Simulation summary

According to r²SCAN+rVV10, LiNbO2 in No. 160 has a ρ of 5.74 g/cc, a signed distance to the hull of all other phases (positive above) of 27 meV/atom and an atomization energy per atom of 6.15 eV/atom.

According to r2SCAN, Mg4Ga3Al in I4/mcm has a ρ of 3.67 g/cc, an atomization energy per atom of 2.48 eV/atom and a total density of states (TDOS) at EF of 0.432 per eV per atom.

At the r²SCAN+rVV10 level, InSiSe3 in No. 12 shows a ρ of 5.02 g/cc, a signed distance to the hull of all other phases (positive above) of -52 meV/atom and an atomization energy per atom of 3.73 eV/atom.

According to r2SCAN, α-quartz GeO2 has a ρ of 4.26 g/cc, a signed distance to the hull of all other phases (positive above) of 58 meV/atom and an atomization energy per atom of 4.95 eV/atom. In experiments on it, the density is 4.228 g/cm³ (α-quartz type, 298 K) and the cohesive energy is 4.9094 eV per atom (hexagonal, 0 K).